## Ru2GeTi (space group P4/mmm)
PBEsol results
atomic volume: 13.8 Å3/atom

## Au2Ba (space group P6/mmm), +1% biaxial strain in the (10-10) plane
LDA results
DOS near EF (about ±0.2 eV): 0.338 states/eV per atom
mean magnitude of the group velocity on the Fermi surface: 6.070 10⁵ m/s

## F2HNa (space group I4/mcm)
PET-OMAD-S (machine-learned potential) results
Voigt–Reuss–Hill shear modulus: 19.10 GPa
VRH Young's modulus: 48.93 GPa
elastic tensor component C11: 74.73 GPa
elastic tensor component C12: 40.52 GPa
elastic tensor component C13: 13.47 GPa
elastic tensor component C33: 60.34 GPa

## B1 SrTe
PBEsol results
Poisson's ratio (Voigt–Reuss–Hill average): 0.246
polycrystalline longitudinal sound velocity: 3.621 km/s
isotropic aggregate VS: 2.103 km/s
Debye temperature ΘD from the average sound velocity: 210.3 K

## CsF4Na3 (space group Pm-3m)
PBE results
Debye temperature ΘD from the average sound velocity: 284.3 K

## CCaN2 (space group R-3m)
GLLB-SC results
hole effective mass (harmonic mean over directions): 0.963 mₑ

## C2HfZr (space group R-3m)
PBE results
E_form: -0.97 eV per atom

## AgF2H (space group R-3m)
PBEsol results
atomic volume: 13.8 Å3/atom

## Ir2La (space group Fd-3m)
r2SCAN results
bulk resistivity at room temperature: 53.1 uOhm cm

## CNNb2Zr2 (space group P4mm)
PBEsol results
volumetric mass density: 7.393 g/cc
⟨dNN⟩: 2.202 Å
a: 3.121 Å
unit-cell parameter c: 9.093 Å
average first-shell bond length around the Zr site: 2.264 Å

## AgPdSn2 (space group P-3m1)
MACE-MPA-0 (machine-learned potential) results
E_form: -0.25 eV per atom

## Ba2OSe (space group P4/mmm)
PBEsol results
Voigt–Reuss–Hill shear modulus: 28.02 GPa
VRH Young's modulus: 70.59 GPa
max. Γ phonon freq. (computed cell): 178.8 cm-1
Poisson's ratio (Voigt–Reuss–Hill average): 0.260
polycrystalline longitudinal sound velocity: 4.056 km/s
isotropic aggregate VS: 2.311 km/s